Compound & Space group & System & Method & Result \\
\hline
rutile tin dioxide & No. 136 & substitutional arsenic on the oxygen site (AsO) & HSE06 & As–Sn nearest-neighbour bond length for charge 0 2.37 Å; As displacement from the ideal lattice site, charge state 0 0.48 Å \\
tetragonal tin monoxide & - & substitutional arsenic on the oxygen site (AsO) & r²SCAN+rVV10 & As–Sn nearest-neighbour bond length for charge -1 2.57 Å; As displacement from the ideal lattice site, charge state -1 0.26 Å \\